Calculated properties

compound	symmetry	method	result	experiment
Li$_2$In$_3$	Cmmm	DFT (r2SCAN)	density ρ 5.60 g/cm^3; crystal binding energy relative to isolated atoms 2.34 eV per atom; DOS at E$_F$ 0.348 per eV per atom	-
Ca$_2$P$_2$O$_7$	C2/m	DFT (r2SCAN)	density ρ 2.94 g/cm^3; energy relative to the most stable decomposition products 15 meV per atom; crystal binding energy relative to isolated atoms 5.78 eV per atom	Ca2P2O7 (phase not stated): density = 3.09 g/cm³ (288 to 298 K)
Zr3NbN4	Pm-3m	DFT (r2SCAN)	density ρ 7.50 g/cm^3; energy relative to the most stable decomposition products 75 meV per atom; DOS at E$_F$ 0.39 per eV per atom	-
Y2Pb2Sn	P4/mmm	DFT (r2SCAN)	density ρ 8.07 g/cm^3; energy relative to the most stable decomposition products 183 meV per atom; crystal binding energy relative to isolated atoms 3.89 eV per atom; DOS at E$_F$ 0.64 per eV per atom	-
Ti$_2$RhH$_2$	I4/mmm	DFT (r2SCAN)	density ρ 6.57 g/cm^3; energy relative to the most stable decomposition products 31 meV per atom; crystal binding energy relative to isolated atoms 4.52 eV per atom; DOS at E$_F$ 0.58 per eV per atom	-
MgRh4Al3	P4/mmm	DFT (r2SCAN)	density ρ 7.94 g/cm^3; energy relative to the most stable decomposition products -4 meV per atom; DOS at E$_F$ 0.17 per eV per atom	-
CsH	I4$_1$md	DFT (r2SCAN)	density ρ 3.56 g/cm^3; energy relative to the most stable decomposition products 29 meV per atom; crystal binding energy relative to isolated atoms 1.74 eV per atom	CsH (Fm-3m): cohesive energy = 82 kcal/mol; CsH (rock salt, Fm-3m): density = 3.42 g/cm³ (direct determination)
HgBr2Cl4	P2/m	DFT (PBE)	density ρ 3.41 g/cm^3; energy relative to the most stable decomposition products 53 meV per atom; crystal binding energy relative to isolated atoms 1.52 eV per atom	-